Q: What does r2SCAN+rVV10 give for the (10-1) surface of Ti2MnNiSi2 (space group P21/m)?
A: The E_surf is 2.5 J/m².

Q: What does DFT (r2SCAN) give for a (010)-oriented surface of Li2Mn2GeO5 (space group P2_1) (remark: may be polar)?
A: The E_surf is 1.1 J/m².

Q: What does DFT (r2SCAN) give for a (10-11)-oriented surface of Sc2BiTe (space group P-6m2)?
A: The E_surf is 0.9 J/m².

Task: estimate the r2SCAN+rVV10 result for a (021)-oriented surface of NdTh2Sb3Te (space group Cc) (remark: may be polar).
Answer: E_surf 1.0 J/m²

Task: estimate the DFT (r2SCAN) result for the (01-12) surface of MgAlNbWN4 (space group P3m1).
Answer: E_surf 2.5 J/m²

Q: What does DFT (r2SCAN) give for the (310) surface of Fe3ZnN (space group Pm-3m)?
A: The E_surf is 1.7 J/m².

Task: estimate the r2SCAN+rVV10 result for the (311) surface of BaSr3Ag4Bi4 (space group C2/m).
Answer: E_surf 0.7 J/m²

Task: estimate the DFT (r2SCAN) result for the (101) surface of RuReO4 (space group Pnc2).
Answer: E_surf 1.7 J/m²

Q: What does DFT (r2SCAN) give for a (111)-oriented surface of full-Heusler Fe2TaAl (space group Fm-3m) (non-spin-polarized) (remark: may be polar)?
A: The E_surf is 3.8 J/m².

Task: estimate the DFT (r2SCAN) result for the (110) surface of Mn3AlB (space group Pm-3m).
Answer: E_surf 1.9 J/m²

Task: estimate the r2SCAN+rVV10 result for the (102) surface of CdZnGe2As4 (space group I-42m).
Answer: E_surf 0.7 J/m²

Q: What does r2SCAN+rVV10 give for a (101)-oriented surface of YMgPTe (space group Pnma)?
A: The E_surf is 0.7 J/m².

Task: estimate the DFT (r2SCAN) result for a (211)-oriented surface of ScZrFe4 (space group F-43m).
Answer: E_surf 2.3 J/m²

Q: What does DFT (r2SCAN) give for a (221)-oriented surface of Fe9Ni2Ir5 (space group P4/mmm)?
A: The E_surf is 2.2 J/m².

Task: estimate the DFT (r2SCAN) result for the (130) surface of Bi2MoO6 (space group Cmce).
Answer: E_surf 0.5 J/m²

Task: estimate the r2SCAN+rVV10 result for a (100)-oriented surface of SbTeBr (space group Pnma).
Answer: E_surf 0.2 J/m²